Crystal & Symmetry & Case & Theory & Remark & Surface energy [J/m2] \\
\hline
In2Au2La (100) & I4/mmm, no. 139 & 8.7-Å-thick slab & vdW-DF2 & doubtful: it includes the strain energy of another functional's geometry & 0.58 \\